First-principles data

[ωB97M-V//ωB97X-D3(BJ)] electron-induced cleavage of a free Se(NH2)2 molecule into neutral Se(NH2), the NH2⁺ fragment ion and 2 outgoing electrons (remark: not checked against measurements): thermochemical threshold energy at 0 K = 13.40 eV
[CCSD(T)//ωB97X-D3(BJ)] the gas-phase ion-pair formation e⁻ + Mo(O)H → MoO⁺ + H⁻ + e⁻ (remark: not checked against measurements; some of this molecule's thresholds have a large triples correction; a ground state's spin is unsure): thermochemical threshold energy at 0 K = 9.66 eV
[ωB97M-V//ωB97X-D3(BJ)] O⁻ formation from gaseous WO2(NH2) by electron-induced ion-pair dissociation, leaving WO(NH2)⁺ (remark: not checked against measurements; a ground state's spin is unsure): thermochemical threshold energy at 0 K = 13.63 eV
[PBE0-D3(BJ)//ωB97X-D3(BJ)] dissociative electron capture by gaseous TiHF2 to give TiHF⁻ and atomic fluorine (remark: not checked against measurements; a ground state's spin is unsure): thermochemical threshold energy at 0 K = 5.59 eV
[B2GP-PLYP-D3(BJ)//ωB97X-D3(BJ)] gas-phase ion-pair formation e⁻ + FeCp(OH) → FeCp⁺ + OH⁻ + e⁻ (remark: not checked against measurements): thermochemical threshold energy at 0 K = 9.42 eV
[B2GP-PLYP-D3(BJ)//ωB97X-D3(BJ)] the gas-phase dissociative ionization e⁻ + SiFClI2 → SiFClI + I⁺ + 2 e⁻ (remark: not checked against measurements): thermochemical threshold energy at 0 K = 13.33 eV
[CCSD(T)//ωB97X-D3(BJ)] the gas-phase dissociative ionization e⁻ + CH2Br → CH2⁺ + Br + 2 e⁻ (remark: not checked against measurements): thermochemical threshold energy at 0 K = 13.68 eV
[B2GP-PLYP-D3(BJ)//ωB97X-D3(BJ)] loss of H⁻ from LaHCl2 on gas-phase electron attachment to leave neutral LaCl2 (remark: not checked against measurements): thermochemical threshold energy at 0 K = 2.22 eV
[CCSD(T)//ωB97X-D3(BJ)] gas-phase dissociative electron attachment e⁻ + BH(OtBu) → B(OtBu) + H⁻ (remark: not checked against measurements): thermochemical threshold energy at 0 K = 1.51 eV
[PBE0-D3(BJ)//ωB97X-D3(BJ)] gas-phase ion-pair formation e⁻ + AlCl2(OPh) → AlCl2⁺ + OPh⁻ + e⁻ (remark: not checked against measurements): thermochemical threshold energy at 0 K = 9.65 eV
[CCSD(T)//ωB97X-D3(BJ)] the gas-phase ion-pair formation e⁻ + Ru(allyl)I → Ru(allyl)⁺ + I⁻ + e⁻ (remark: not checked against measurements): thermochemical threshold energy at 0 K = 6.66 eV
[B2GP-PLYP-D3(BJ)//ωB97X-D3(BJ)] gas-phase dissociative electron attachment e⁻ + InMe2(OtBu) → InMe(OtBu)⁻ + CH3 (remark: not checked against measurements): thermochemical threshold energy at 0 K = 0.80 eV
[ωB97M-V//ωB97X-D3(BJ)] gas-phase dissociative ionization e⁻ + EtCOMe → CH3C(O)CH2⁺ (rearranged) + CH3 + 2 e⁻, parent molecule: 2-butanone: thermochemical threshold energy at 0 K = 10.31 eV
[ωB97M-V//ωB97X-D3(BJ)] dissociative electron capture by gaseous HOI to give IO⁻ and atomic hydrogen (remark: not checked against measurements): thermochemical threshold energy at 0 K = 1.84 eV
[ωB97M-V//ωB97X-D3(BJ)] gas-phase ion-pair formation e⁻ + ZnCl2(thf) → ZnCl2⁻ + THF⁺ + e⁻, thf: tetrahydrofuran (remark: not checked against measurements): thermochemical threshold energy at 0 K = 8.92 eV
[CCSD(T)//ωB97X-D3(BJ)] the gas-phase dissociative electron attachment e⁻ + SiH2Et2 → SiH2Et + C2H5⁻ (remark: not checked against measurements): thermochemical threshold energy at 0 K = 3.87 eV
[B2GP-PLYP-D3(BJ)//ωB97X-D3(BJ)] appearance of Cl⁺ from gaseous TiCl3(NCO) under electron impact (co-products: TiCl2(NCO) + 2 e⁻) (remark: not checked against measurements): thermochemical threshold energy at 0 K = 16.94 eV
[CCSD(T)//ωB97X-D3(BJ)] the gas-phase dissociative ionization e⁻ + RuH → Ru⁺ + H + 2 e⁻ (remark: not checked against measurements; includes a large, rough spin-orbit shift; an atom's spin-orbit lowering may be too small): thermochemical threshold energy at 0 K = 9.84 eV
[PBE0-D3(BJ)//ωB97X-D3(BJ)] dissociative electron capture by gaseous AsHI to give AsH⁻ and atomic iodine (remark: not checked against measurements): thermochemical threshold energy at 0 K = 1.14 eV
[r2SCAN-D4//ωB97X-D3(BJ)] F⁻ formation from gaseous WSF3 by electron-induced ion-pair dissociation, leaving WSF2⁺ (remark: not checked against measurements): thermochemical threshold energy at 0 K = 10.46 eV
[CCSD(T)//ωB97X-D3(BJ)] VS(g) + e⁻ → V(g) + S⁻(g) (remark: not checked against measurements; some of this molecule's thresholds have a large triples correction; a ground state's spin is unsure): thermochemical threshold energy at 0 K = 2.32 eV
[CCSD(T)//ωB97X-D3(BJ)] dissociative electron capture by gaseous WSCl2 to give WCl2⁻ and atomic sulfur (remark: not checked against measurements; a ground state's spin is unsure): thermochemical threshold energy at 0 K = 3.49 eV
[ωB97M-V//ωB97X-D3(BJ)] the gas-phase ion-pair formation e⁻ + CHFClI → CHFCl⁺ + I⁻ + e⁻ (remark: not checked against measurements): thermochemical threshold energy at 0 K = 7.41 eV
[PBE0-D3(BJ)//ωB97X-D3(BJ)] the gas-phase dissociative electron attachment e⁻ + ZrCl3(NSi2H6) → ZrCl2(NSi2H6)⁻ (rearranged) + Cl (remark: not checked against measurements): thermochemical threshold energy at 0 K = 3.72 eV
[ωB97M-V//ωB97X-D3(BJ)] the gas-phase dissociative ionization e⁻ + SnCl2(OtBu) → SnCl2⁺ + OtBu + 2 e⁻ (remark: not checked against measurements): thermochemical threshold energy at 0 K = 11.35 eV
[PBE0-D3(BJ)//ωB97X-D3(BJ)] electron-impact ion-pair dissociation of gas-phase [LiF]2 into LiF⁺ and LiF⁻ (remark: not checked against measurements): thermochemical threshold energy at 0 K = 13.01 eV
[PBE0-D3(BJ)//ωB97X-D3(BJ)] the gas-phase dissociative ionization e⁻ + SnH(NH2) → SnH + NH2⁺ + 2 e⁻ (remark: not checked against measurements): thermochemical threshold energy at 0 K = 14.20 eV
[B2GP-PLYP-D3(BJ)//ωB97X-D3(BJ)] gas-phase ion-pair formation e⁻ + MoCl3(NCMe)2 → MoCl3(NCMe)⁻ + MeCN⁺ + e⁻, NCMe: acetonitrile (remark: not checked against measurements): thermochemical threshold energy at 0 K = 11.00 eV
[r2SCAN-D4//ωB97X-D3(BJ)] appearance of Cl⁺ from gaseous InCl2(PH3) under electron impact (co-products: InCl(PH3) + 2 e⁻) (remark: not checked against measurements): thermochemical threshold energy at 0 K = 15.35 eV
[B2GP-PLYP-D3(BJ)//ωB97X-D3(BJ)] dissociative electron capture by gaseous POI2 to give PI2⁻ and atomic oxygen (remark: not checked against measurements): thermochemical threshold energy at 0 K = 2.84 eV
[PBE0-D3(BJ)//ωB97X-D3(BJ)] dissociative electron ionisation of an isolated HOCl molecule into OH⁺, atomic chlorine and 2 outgoing electrons (remark: not checked against measurements): thermochemical threshold energy at 0 K = 15.27 eV
[r2SCAN-D4//ωB97X-D3(BJ)] appearance of Cl⁺ from gaseous AsCl2Br under electron impact (co-products: AsClBr + 2 e⁻) (remark: not checked against measurements): thermochemical threshold energy at 0 K = 16.17 eV